ωB97X-D3(BJ) gives gaseous GeHF2Cl⁻ (doublet, anion of: chlorodifluorogermane) a Ge–H distance of 1.565 Å, a min. Ge-F distance (centre to ligand) of 1.778 Å, a longest center-to-ligand Ge–F distance of 1.843 Å, a Ge–Cl distance of 2.444 Å, a minimum Cl-Ge-F angle of 95 ° and a maximum Cl–Ge–F valence angle of 162 °. PBE0-D3(BJ) predicts that gaseous GeH3(SiH3) has a d(Ge-H), centre to ligand of 1.529 Å, a d(Ge-Si), centre to ligand of 2.370 Å, an IAO atomic charge at the Ge centre of 0.19 e and a QTAIM charge on the central Ge of 0.84 e. ωB97X-D3(BJ) predicts that gaseous GeH2(iBu) (name: dihydrido(isobutyl)germanium) has a distance between the central Ge atom and a coordinating H atom of 1.547 Å, a distance between the central Ge atom and a coordinating C atom of 1.963 Å, a minimum C-Ge-H angle of 110 °, a maximum C–Ge–H valence angle of 111 ° and a hydrogen–germanium–hydrogen angle of 109 °. B3LYP-D4/C-PCM predicts that the transition state in the aqueous cleavage of the Ge-H bond of GeH(GeH3)2-H (a cluster model of germanium) by HF2⁻ (no further explicit waters, etchant at 1 mol/L, direct path with no adduct; at this point: Ge-F forms, Ge-H breaks and H transfer) has a Ge-H bond distance (bond to the leaving group) of 2.024 Å, an unsigned wavenumber of the imaginary mode of 492 1/cm, a forming Ge–F bond distance of 1.922 Å and a forming bond–leaving group bond angle of 176 °. B3LYP-D4/C-PCM gives the transition state in the aqueous oxidation of the Ge-H bond of GeH(GeH3)2-H (a cluster model of germanium) by HOCl (3 further explicit waters, etchant at 1 mol/L, one-step oxidation; at this point: Ge-O forms, H-O forms, Ge-H breaks and O-Cl breaks) a Ge-H bond distance (bond to the leaving group) of 1.648 Å, an unsigned wavenumber of the imaginary mode of 709 1/cm, a forming Ge–O bond distance of 3.011 Å and a forming bond–leaving group bond angle of 9 °. B3LYP-D4/C-PCM predicts that the transition state in the aqueous oxidation of the Ge-H bond of GeH(GeH3)2-H (a cluster model of germanium) by HO2⁻ (2 further explicit waters, etchant at 1 mol/L, one-step oxidation; at this point: Ge-O forms, H-O forms, Ge-H breaks and O-O breaks) has a Ge-H bond distance (bond to the leaving group) of 1.663 Å, an unsigned wavenumber of the imaginary mode of 753 1/cm, a forming Ge–O bond distance of 2.836 Å and a forming bond–leaving group bond angle of 14 °. ωB97X-D3(BJ) predicts that gaseous GeHMe2Cl (name: chlorodimethylgermane) has a distance between the central Ge atom and a coordinating H atom of 1.536 Å, a distance between the central Ge atom and a coordinating C atom of 1.940 Å, a Ge–Cl distance of 2.169 Å, a carbon–germanium–carbon angle of 113 °, a minimum C-Ge-Cl angle of 106 ° and a maximum C–Ge–Cl valence angle of 107 °. B3LYP-D4/C-PCM gives the second transition state in the aqueous oxidation of the Ge-H bond of Ge(SiH3)F2-H (a cluster model of SiGe) by peracetic acid (3 further explicit waters, etchant at 1 mol/L, multistep oxidation; at this point: H-O forms, Ge-H breaks, O-O breaks and H transfer) a Ge-H bond distance (bond to the leaving group) of 1.634 Å and an unsigned wavenumber of the imaginary mode of 807 1/cm. PBE0-D3(BJ) gives gaseous GeH3Ph a d(Ge-H), centre to ligand of 1.529 Å, a d(Ge-C), centre to ligand of 1.939 Å, an IAO atomic charge at the Ge centre of 0.49 e and a QTAIM charge on the central Ge of 1.44 e. ωB97X-D3(BJ) predicts that gaseous GeHCl2⁺ (singlet, cation of: dichlorogermyl radical) has a Ge–H distance of 1.515 Å, a distance between the central Ge atom and a coordinating Cl atom of 2.039 Å, a chlorine–germanium–chlorine angle of 118 ° and an angle subtended at Ge by Cl and H of 121 °. B3LYP-D4/C-PCM predicts that the third transition state in the aqueous cleavage of the Ge-H bond of GeH(GeH3)(OH)-H (a cluster model of germanium) by OH⁻ (3 further explicit waters, etchant at 1 mol/L, associative path; at this point: H transfer) has a Ge-H bond distance (bond to the leaving group) of 3.353 Å and an unsigned wavenumber of the imaginary mode of 1378 1/cm. B3LYP-D4/C-PCM predicts that the intermediate in the aqueous cleavage of the Ge-H bond of GeH(SiH3)F-H (a cluster model of SiGe) by F⁻ (3 further explicit waters, etchant at 1 mol/L, associative path; at this point: adduct) has a Ge-H bond distance (bond to the leaving group) of 1.535 Å, a Ge–O distance to the incoming group of 1.995 Å and a ∠(new bond, bond to LG) of 94 °. B3LYP-D4/C-PCM predicts that the second transition state in the aqueous oxidation of the Ge-H bond of GeH(SiH3)F-H (a cluster model of SiGe) by peracetic acid (3 further explicit waters, etchant at 1 mol/L, multistep oxidation; at this point: Ge-O forms, H-O forms, Ge-H breaks and O-O breaks) has a Ge-H bond distance (bond to the leaving group) of 1.633 Å, an unsigned wavenumber of the imaginary mode of 784 1/cm, a forming Ge–O bond distance of 2.996 Å and a forming bond–leaving group bond angle of 6 °. B3LYP-D4/C-PCM predicts that the intermediate in the aqueous cleavage of the Ge-H bond of GeH(GeH3)F-H (a cluster model of germanium) by F⁻ (3 further explicit waters, etchant at 1 mol/L, associative path; at this point: adduct) has a Ge-H bond distance (bond to the leaving group) of 1.537 Å. B3LYP-D4/C-PCM gives the transition state in the aqueous oxidation of the Ge-H bond of Ge(SiH3)(OH)2-H (a cluster model of SiGe) by H2O2 (3 further explicit waters, etchant at 1 mol/L, one-step oxidation; at this point: Ge-O forms, H-O forms, Ge-H breaks, O-O breaks and 4 H transfers) a Ge-H bond distance (bond to the leaving group) of 1.681 Å, an unsigned wavenumber of the imaginary mode of 928 1/cm, a forming Ge–O bond distance of 2.907 Å and a forming bond–leaving group bond angle of 13 °. ωB97X-D3(BJ) gives gaseous GeHMeCl2⁻ (doublet, anion of: dichloro(methyl)germane) a distance between the central Ge atom and a coordinating H atom of 1.556 Å, a Ge–C distance of 1.973 Å, a distance between the central Ge atom and a coordinating Cl atom of 2.420 Å, an angle subtended at Ge by C and Cl of 96 °, an angle subtended at Ge by C and H of 108 ° and a chlorine–germanium–chlorine angle of 161 °. B3LYP-D4/C-PCM gives the second transition state in the aqueous cleavage of the Ge-H bond of GeH(GeH3)F-H (a cluster model of germanium) by water (3 further explicit waters, in pure water, associative path; at this point: Ge-H breaks and 4 H transfers) a Ge-H bond distance (bond to the leaving group) of 1.812 Å and an unsigned wavenumber of the imaginary mode of 1026 1/cm. B3LYP-D4/C-PCM predicts that the second intermediate in the aqueous cleavage of the Ge-H bond of GeH(SiH3)F-H (a cluster model of SiGe) by OH⁻ (3 further explicit waters, etchant at 1 mol/L, associative path; at this point: with the bond broken and a new group on the center) has a Ge-H bond distance (bond to the leaving group) of 3.388 Å, a Ge–O distance to the incoming group of 1.784 Å and a ∠(new bond, bond to LG) of 43 °. B3LYP-D4/C-PCM gives the transition state in the aqueous cleavage of the Ge-H bond of GeH(GeH3)2-H (a cluster model of germanium) by acid hydrolysis with H3O⁺ (3 further explicit waters, etchant at 1 mol/L, direct path with no adduct; at this point: Ge-O forms, Ge-H breaks and 2 H transfers) a Ge-H bond distance (bond to the leaving group) of 1.793 Å, an unsigned wavenumber of the imaginary mode of 719 1/cm, a forming Ge–O bond distance of 2.391 Å and a forming bond–leaving group bond angle of 173 °. ωB97X-D3(BJ) predicts that gaseous GeHBr3⁺ (doublet, cation of: tribromogermane) has a Ge–H distance of 1.514 Å, a min. Ge-Br distance (centre to ligand) of 2.207 Å, a longest center-to-ligand Ge–Br distance of 2.332 Å, a min ∠Br-Ge-Br of 77 °, a maximum Br–Ge–Br valence angle of 113 ° and a minimum Br-Ge-H angle of 112 °.